When the reaction O-H* + MoOCl4 → O-MoOCl3* + HCl (first ligand exchange) on hydroxyl-terminated α-Al₂O₃(0001), 15.3 bridging OH per nm² (surface supercell of 1.37 nm²) is calculated with RPBE//r2SCAN+rVV10 (remark: r2SCAN+rVV10 missed its lab check on barriers; a lower path may exist; the path ends above the lowest product, and the step's own rise may be far lower), the overall energy barrier including desorption (largest rise from any state to a later one) is 1.02 eV.